First-principles data

| Crystal | Symmetry | System | Method | Remark | Result | lab value |
|---|---|---|---|---|---|---|
| CuScHf2N4 | P63/mmc | - | DFT-HSE06 | - | calculated band gap Eg 1.90 eV | - |
| V4CdC2 | P-3m1 | - | DFT-r2SCAN | - | density 6.69 g/cc; energy relative to competing phases 41 meV per atom; E_coh 5.45 eV atom⁻¹; electronic DOS g(EF) 0.58 per eV per atom | - |
| Ni4TaW3O16 | P2, no. 3 | - | DFT-r2SCAN | - | density 8.05 g/cc; energy relative to competing phases 31 meV per atom; E_coh 6.02 eV atom⁻¹; electronic DOS g(EF) 0.23 per eV per atom | - |
| Ta3Nb2S2 | I4/mmm, no. 139 | - | DFT-PBEsol | - | density 11.35 g/cc; energy relative to competing phases 11 meV per atom; electronic DOS g(EF) 0.45 per eV per atom | - |
| K2LaSb3O10 | P23, no. 195 | ion: O, by: vacancy, directions: 1 | r2SCAN (on a learned potential's structures, which DFT didn't relax again where its forces were small, with any size correction from that potential's own relaxations) | - | O vacancy migration barrier along the lowest-energy path 3.17 eV | - |
| BaGdO2 | R-3m, no. 166 | - | DFT-r2SCAN | - | elastic shear modulus 64 GPa; Young's modulus 159 GPa | - |
| germanium(IV) sulfide | P42/nmc, no. 137 | - | DD-RSH-CAM with spin-orbit coupling | - | calculated band gap Eg 2.80 eV | GeS2 (amorphous): optical gap 3.2 eV (298 K, approximate) |
| Sc5Se6S2 (010) | P21, no. 4 | - | r2SCAN+rVV10 | - | surface energy σ 0.49 J/m2 | - |
| Al3(CN2)3N | R3, no. 146 | He in an interstitial position | DFT-r2SCAN | - | change in the cell's net magnetic moment due to a single helium interstitial 0.00 Bohr magnetons | - |
| Sc7ThN8 | P4/mmm, no. 123 | - | DFT-r2SCAN | - | formation energy from the elements -2.04 eV atom⁻¹ | - |
| In3Zr6N4 | P-6m2, no. 187 | - | DFT-r2SCAN | - | magnetization M 0.00 μB/atom | - |
| Pr3NiCl3 | I4132 | neutral Cl vacancy | r2SCAN+rVV10 | 4f moments left out | vacancy-induced change in total magnetic moment 0.84 Bohr magnetons | - |
| KGaO2 | Pbca | (011) surface | DFT-r2SCAN | - | surface energy σ 0.97 J/m2 | - |
| Mg3NiSi4P8 | C2, no. 5 | - | DFT-r2SCAN | - | elastic shear modulus 40 GPa; Young's modulus 102 GPa | - |
| hexagonal lanthanum oxysulphide (01-11) | - | - | G0W0@r2SCAN, with the vacuum from r2SCAN | - | IP (G0W0, most stable surface) 6.16 eV; EA (G0W0) 1.48 eV | - |
| Ni2Pd5 | I4/mmm, no. 139 | - | DFT-r2SCAN | - | average volume per atom 13.8 Å3/atom | - |